formula	symmetry	case	method	remark	result
Mn2PdNiSb2	R3m	-1% biaxial strain in the (0001) plane	MACE-MPA-0 (machine-learned potential)	-	average volume per atom 19 Å³/atom
ZnMg2Se2Te	I-4m2, #119	+3.38% shear, axes [100] and [001]	GGA-PBEsol	-	calculated band gap 1.5 eV
Mg2SbAs3	Cmc21	-	GGA-PBEsol	-	polycrystalline transverse sound velocity 1.998 km/s; θ_D from the mean sound velocity 221.4 K
MnZrF6 (manganese hexafluorozirconate)	R-3, #148	-	CHGNet 0.3.0 (machine-learned potential)	-	B_0 7 GPa
Ir6CrMo	P4/mmm, #123	[100] axis strained uniaxially by -4.5%	r²SCAN	-	calculated band gap 0.0 eV
BiMoF6	R-3, #148	-	MACE-MPA-0 (machine-learned potential)	-	average volume per atom 18 Å³/atom
Mo2NbTe6	P-6m2, #187	-	r2SCAN+rVV10	doubtful: two programs disagree under rev-vdW-DF2	lattice parameter c 21.89 Å
WMo3Zr2O16	P1, #1	(001) biaxial strain, ε_∥ = +1%, ε_⊥ = 0	r²SCAN	-	average nearest-neighbour interatomic distance 1.838 Å; distance from tungsten to the closest atom in its first coordination shell 1.716 Å; longest center-to-vertex distance in the W coordination polyhedron 2.053 Å
CoNaC4O4	I-4m2, #119	-	r²SCAN	-	calculated density 2.164 g/cm3; average nearest-neighbour interatomic distance 1.352 Å; a-axis length 7.892 Å; lattice parameter c 4.778 Å; average of the 4 shortest interatomic distances from the Na site 2.420 Å
PdNiCa2O6	R-3, #148	R-3 site ordering, fraction of unlike pairs = 100%	r2SCAN-L	-	electron effective mass m* 4.60 m0
Ni12PtFeCo4	P-1, #2	[100] axis strained uniaxially by -2%	r²SCAN	-	DOS near E_F (about ±0.4 eV) 0.932 states/eV per atom; spin polarization near the Fermi level -70.34 %; largest local spin magnetic moment μ_spin 3.087 μ_B; strain energy E_s 3.918 meV per atom; axial stress under uniaxial loading (tensile positive) -5.859 GPa
Au4Mo	I4/mmm, #139	-	PET-MAD-S 1.6 (machine-learned potential)	-	E_form 0.1 eV/atom
AuIr3Y4	P4/mmm, #123	[100] axis strained uniaxially by +2%	BLYP	doubtful	DOS near E_F (about ±0.2 eV) 0.481 states/eV per atom
C4H6N6O3	C2/c, #15	(001)-plane biaxial strain: -2.4%	HISS	-	calculated band gap 3.7 eV
Ag8TiZr	C2/m, #12	-	GGA-PBEsol	-	average volume per atom 17 Å³/atom
Zn3MgSTe3	Amm2, #38	-	TPSSh	-	calculated lowest direct band-gap energy E_dir 1.303 eV